r2SCAN ΔSCF run on amorphous form of InGaZnO4, Ga atom (neighbours O at 1.89, 1.90, 1.98 and 2.08 Å; H at 1.69 Å; nearest metal Ga at 3.09 Å; 1.69 Å from the defect) at an O vacancy holding two H (charge +2; as one H on metal and a hydroxyl; the missing O was bonded to 1 In and 2 Ga; nearest metals Ga at 1.9 Å, Ga at 2.1 Å, In at 2.3 Å, Zn at 2.9 Å and Zn at 3.1 Å) (remark: not checked against measurements; a learned potential made the glass; includes a lasting rearrangement of the glass; without the cell's charged background, about 0.2 eV higher per unit of positive charge) finished: gallium 2p core-level binding energy minus its mean value in the film without defects = 0.35 eV
DFT-PBEsol run on low-cristobalite SiO2(101) (single-silanol coverage: 4.9 nm⁻²), band of the symmetric C-H stretch of CH3 bonded to In (2 modes per cell) at the reacting site after the step O-H* + InMe3 → O-InMe2* + CH4, simulation cell of 1.6 nm² (remark: not checked against measurements; the product may have lower forms; rough, from few k-points) finished: per-cell infrared absorption intensity summed over x and y in the surface plane = 7.9 km/mol